Within GGA-PBEsol, iridium atoms randomly occupying nickel lattice sites in NiAl (Pm3̄m, No. 221) (2.8 defects per 100 lattice sites, i.e. 6% of the Ni sublattice) is found to have a closest Ir···Ir contact of 2.91 Å, a minimum interatomic distance r_min for Ir-Ni pairs of 2.81 Å, a minimum interatomic distance r_min for Ir-Al pairs of 2.50 Å, a closest Ni···Ni contact of 2.81 Å, a minimum interatomic distance r_min for Ni-Al pairs of 2.43 Å and a closest Al···Al contact of 2.78 Å.